DFT results

1. low-density a-InGaZnO₄ (ρ = 5.53 g/cm³), Ga atom (bonded to 4 O; 3.93 Å from the defect) at an O vacancy holding one H (charge -1; as H on metal; the missing O was bonded to 1 In, 1 Ga and 2 Zn; nearest metals Zn at 1.9 Å, Ga at 1.9 Å, In at 2.3 Å, Zn at 2.4 Å and Ga at 3.5 Å): HSE06 on r2SCAN geometries (remark: such values missed their lab check; a learned potential made the glass; it may ionize in a larger cell; metals trap two of the electrons, and in HSE06 such forms are almost never as stable as charge +1) ⁷¹Ga quadrupolar coupling constant C_Q -14.4 MHz
2. reaction Al(EtCp)I2* → AlI2* + (EtCp)* on Al/Ir-terminated IrAl(110): r2SCAN+rVV10//rev-vdW-DF2 (remark: this method puts whole depositions too far uphill) reaction energy with each species adsorbed separately 0.33 eV
3. the reaction CH3C(CH3)NCCH* → CH3C(CH2)NCCH* + H* on Co/Si-terminated CoSi(100): harmonic transition-state theory on r2SCAN+rVV10//rev-vdW-DF2 (remark: the same calculation in rev-vdW-DF2 missed its lab check on barriers; the slab's lower magnetic state isn't used) log10 k_fwd (s⁻¹) at 200 °C 10.6, log10 k_fwd (s⁻¹) at 300 °C 10.9, log10 k_fwd (s⁻¹) at 400 °C 11.0, log10(k_rev/s⁻¹) at 300 °C, per site at unit coverages 9.5, log₁₀ of the surface reaction probability per collision from the gas phase at 300 °C 0.0
4. (001)-oriented ferroelectric BaTiO₃ film (P4mm) sandwiched between short-circuited TiN(001) electrodes, 17 cation planes thick, ending in BaO, rock-salt TiN strained to fit the film, abrupt single-domain model: PBEsol on r2SCAN+rVV10 geometries (remark: the same calculation in r2SCAN+rVV10 missed its lab check; the electrode is strained by up to 6.1%; carriers spilled into the film in r2SCAN+rVV10, so barriers and fields reflect a pinned band edge, not the interface; includes any change in the interface's bonding) change in electron Schottky barrier height on polarization reversal (P away from minus toward the electrode) -0.47 eV
5. gaseous TeCl(NMe2)⁻, doublet, anion of: chloro(dimethylamido)tellurium: ωB97X-D3(BJ) zero-point energy EZP 2.224 eV
6. wurtzite-type ZnO containing Si at 2.08% of cation sites and charge-balancing cation vacancies at 2.08% of cation sites, relaxed lattice parameters and positions (zero stress), one Zn₄₆SiO₄₈ SQS, no configurational averaging: PBEsol (remark: not checked against measurements) electromechanical coupling coefficient k_t² 6.8 %
7. polar orthorhombic (Pca21) Hf0.5Zr0.5O2 with La on 12.5% of the cation sites and Nb on 12.5% of the cation sites, stress-free, one quasi-random Hf12Zr12La4Nb4O64 cell, uniform polarization reversal with the polar and spacer layers swapping roles: r2SCAN+rVV10 (remark: not checked against measurements) polarization reversal barrier 14.1 meV per formula unit, energy of the switched state relative to the initial state, with the dopant sites unchanged -15.8 meV per formula unit, spontaneous polarisation along c, taken as half the switched charge 48.8 μC cm⁻²
8. non-polar orthorhombic (Pbcn) HfO2 with Zr on 50% of the cation sites, with the dopants filling adjacent cation planes in turn, normal to the polar phase's c axis, fully relaxed Hf₁₆Zr₁₆O₆₄ supercell: r2SCAN shortest cell edge in the pseudocubic setting 4.946 Å, intermediate-length cell edge in the pseudocubic setting 5.228 Å, pseudocubic long-axis length 5.732 Å
9. gaseous ReCl2, name: rhenium dichloride: CCSD(T)//ωB97X-D3(BJ) (remark: not checked against measurements) IP_vert 9.43 eV, ionization energy (adiabatic) 8.98 eV, vertical first electron affinity 2.22 eV, AEA 2.24 eV, vertical electron detachment energy of the anion 2.27 eV
10. vapor-phase ligand metathesis of TaF₅ with BH₃ giving TaHF₄ and BH₂F: ωB97X-D3(BJ) entropy of reaction at 298 K and 1 bar 24.3 J/(mol K), vibrational zero-point term in ΔrH 4.2 kJ/mol
11. electron-impact fragmentation of GaCl(NH₂)₂ gas into the positive ion GaCl(NH₂)⁺ and the negative ion NH₂⁻: PBE0-D3(BJ)//ωB97X-D3(BJ) (remark: not checked against measurements) thermodynamic threshold (T = 0 K) 10.56 eV
12. clean Cu(111) surface, reacted I2 (split into 2 × I (on Cu)), coverage 1.14 × 10¹⁴ cm⁻²: r2SCAN on r2SCAN+rVV10 geometries (remark: other products may be lower) Φ (with adsorbate) 4.71 eV
13. an isolated pair of neutral Br and Tc atoms, lowest electronic state found, positive if the Tc end is positive: scalar-relativistic r2SCAN dipole moment μ at an interatomic distance of 2.2 Å 3.13 D
14. the gas-phase dissociation SiH2(NMe2)2⁺ → SiH(NMe2)2 + H⁺: ωB97M-V//ωB97X-D3(BJ) (remark: not checked against measurements) E_diss at 0 K 9.72 eV
15. reaction Ru(PhEt)(chd)* → Ru(cyclo[C(CHCH3)CHCHCHCHCH])(chd)* + H* on Ru(0001) precovered with 7.5 NH per nm², 1.59 nm² cell, PhEt: ethylbenzene, chd: 1,3-cyclohexadiene: optB88-vdW//rev-vdW-DF2 (remark: the same calculation in rev-vdW-DF2 missed its lab check on clean surfaces' barriers; any barrier to entering the layer is left out) transition-state energy referenced to the vapor-phase reactant -0.29 eV
16. BAs (F4̄3m, No. 216), Cd substituting for B at the (111) coherent twin boundary, rotation twin, q = -1: r2SCAN (VASP) Bader charge of Cd at the site nearest the fault plane 0.3 e, d_min(Cd–As) at the site closest to the fault plane 2.396 Å, off-center displacement of Cd at the site closest to the fault plane 0.04 Å, QTAIM charge of Cd at a site remote from the fault 0.3 e, minimum Cd–As distance far from the fault plane 2.393 Å, off-center displacement of Cd far from the fault 0.01 Å
17. Si-I, complex of a Li interstitial and Sn on a lattice site, charge +1, atom: Li with 9 Si at 2.45 to 2.77 Å and 1 Sn at 2.78 Å, part of the defect: PBEsol ΔSCF on r2SCAN geometries (remark: such values missed their lab check, which had only other elements; one k-point can split like atoms by about 0.3 eV) Li 1s core-level binding energy shift relative to interstitial Li in charge state +1 0.00 eV
18. gaseous GeCl2(SMe2), name: dichloro(dimethyl sulfide)germanium: ωB97M-V without VV10//ωB97X-D3(BJ) molecular dipole moment 4.99 D
19. the reaction CH2CHC* → CHCHC* + H* on Ru/Si-terminated CsCl-type RuSi(110): rev-vdW-DF2 (remark: this method missed its lab check) forward activation barrier from the adsorbed reactant 1.39 eV
20. (0001) face of beta-Si₃N₄ bearing 6.0 NH₂ and 6.0 NH species per square nanometre, Si atom (in Cl5Si2; bonded to 3 Cl and Si) of the adsorbed product of the step N-H* + Si2Cl6 → N-Si(SiCl3)Cl2* + HCl (SiCl3 = trichlorosilyl), coverage 0.67 × 10¹⁴ cm⁻²: HSE06 ΔSCF on r2SCAN+rVV10 geometries (remark: its lab check passed, but had no case like this; the product may have lower forms) Si 2p3/2 core-electron binding energy (CEBE) from the adsorbate-free substrate's vacuum level on a scale anchored to one measured line 107.54 eV, Si 2p3/2 CLS relative to the substrate component 2.86 eV
21. Ca/Hf co-substituted wurtzite GaN with cation-site fractions of 8.33% Ca and 8.33% Hf, (0001) thin film under 0% biaxial strain, one quasirandom Ga₄₀Ca₄Hf₄N₄₈ supercell: r2SCAN (remark: the same calculation in r2SCAN+rVV10 missed its lab check) ordinary component of the high-frequency dielectric tensor, E ⊥ c 5.63, εzz^∞ (z ∥ c) 5.80
22. clean a-HfO₂, etch step *OH + *OH → *O + H2O(g) (H2O forming from OH and a neighbouring OH; once the site has reacted with 2 HF), 1.19 nm² surface cell: RPBE//r2SCAN+rVV10 (remark: not checked against measurements; one patch of a glass that a learned potential made; other bonds change too; the initial surface may have a lower form) ΔE of reaction to fully separated products, at the best site located 0.46 eV
23. nitrogen–osmium neutral-atom pair in isolation, lab energies for Os on stationary N, classical scattering off the repulsive wall of the lowest electronic state found: scalar-relativistic r2SCAN (remark: not checked against measurements) nuclear stopping cross section at 1458 eV 485 eV Å², nuclear stopping cross section at 4374 eV 928 eV Å², nuclear stopping cross section at 14581 eV 1620 eV Å², nuclear stopping cross section at 43743 eV 2330 eV Å²
24. TiF₄* + H* → TiF₃* + HF* on γ-TiAl(110) (Al termination): optB88-vdW//rev-vdW-DF2 (remark: the same calculation in rev-vdW-DF2 missed its lab check) activation barrier with respect to the separately adsorbed reactants 2.75 eV
25. a-SiC:H with 42 at.% H (modeled as Si₄₀C₄₄H₆₀), reaction Si-C + H2 → Si-H + H-C of one molecule with one Si-C bond, at one 2.1 Å bond picked for a low product, with the attacked Si bonded to 4 C, and the leaving C to 4 Si at angles of 98°, 109° and 128° to the bond, with the molecule beside it, before it reacts: r2SCAN+rVV10 (remark: the glass is a bond-switching model) q_Bader(attacked Si) 2.52 e, net Bader charge on the departing C -2.63 e, Bader effective charge of the attacking H atom from the molecule 0.00 e, net atomic charge of the transferred H from Bader analysis -0.02 e
26. BCl3 adsorbed on bare RuAl(110), coverage 1.00 per nm², reacted: split into BCl2 (on Ru) and Cl (on Al and Ru), 1 B-Cl bond opened: vdW-DF2 (remark: the same calculation in r2SCAN+rVV10 missed its lab check; other products may be lower) reactive adsorption energy relative to the gas-phase molecule (negative = exothermic) -1.25 eV
27. rearranged form of amorphous SiO2 with F, one impact of a neutral 15 eV Ar atom, incident along the normal, aimed at a point 0.1 Å from the highest Si atom, on a line that passes 0.89 Å from F 0.8 Å above the top and 0.10 Å from Si 0.4 Å below the top, slab at 0 K, at the moment of the greatest force on the projectile: r2SCAN+rVV10 on r2SCAN geometries (remark: not checked against measurements; one trajectory, not a mean; a learned potential made the glass) potential energy with respect to the substrate at rest and the projectile at infinite separation 4.49 eV
28. amorphous In-Ga-Zn oxide (In:Ga:Zn = 1:1:2), In atom (bonded to 4 O and 1 H; to 5 O without the defect; 1.82 Å from the defect) at an O vacancy holding one H (charge +1; as H on metal; the missing O was bonded to 3 In and 1 Zn; nearest metals Zn at 1.9 Å, In at 2.2 Å, In at 2.3 Å, In at 2.7 Å and Zn at 3.6 Å): r2SCAN (remark: such values missed their lab check, which had only other elements; a learned potential made the glass; includes a lasting rearrangement of the glass) ¹¹⁵In C_Q 297 MHz, asymmetry parameter of the nuclear quadrupole interaction 0.83
29. the gas-phase dissociative ionization e⁻ + [LiH]2 → LiH⁺ (as loosely held pieces) + LiH + 2 e⁻: ωB97M-V//ωB97X-D3(BJ) (remark: not checked against measurements) thermodynamic threshold (T = 0 K) 9.66 eV
30. gas-phase protolysis RhCp(CO)2 + HCOOH → Rh(HCOO)(CO)2 + CpH: ωB97M-V//ωB97X-D3(BJ) (remark: this method missed its lab check on activation energies; part of the path wasn't followed, so the barrier may be higher) 298 K activation enthalpy for the singlet channel measured from the separated-reactant asymptote 94.8 kJ/mol
31. Ge–H bond oxidation in Ge(GeH₃)(OH)₂-H (germanium cluster model) by aqueous H₂O₂, +3 explicit H2O, 1 M etchant, 1-step oxidation: ωB97M-V/SMD//B3LYP-D4 (remark: this method missed its lab check; B3LYP-D4 and ωB97M-V disagree, so the saddle may be misplaced; probably too high, as this functional overestimates saddles with a long O-O bond; ωB97M-V's barriers for Ge and SiGe are far above those from measured etch rates) gas-phase electronic component of the free-energy barrier at 25 °C 46.4 kJ/mol, ΔΔG‡_solv (continuum model, 25 °C) 65.0 kJ/mol, ZPE contribution to ΔG‡ at 25 °C -3.1 kJ/mol, thermal contribution to the activation enthalpy (excluding zero-point energy) at 25 °C -0.9 kJ/mol, −TΔS‡ at 25 °C 54.6 kJ/mol
32. GaN(0001)-2x2 (N adatoms, otherwise H-covered), reaction Cl* + H* → HCl(g) (recombinative desorption) at an adatom and the nearest rest atom (N-H and Ga-Cl), 1.05 nm² surface cell: HSE06-D3(BJ)//r2SCAN+rVV10 (remark: r2SCAN+rVV10 missed its lab check on barriers; no saddle was found) activation energy Ea 4.67 eV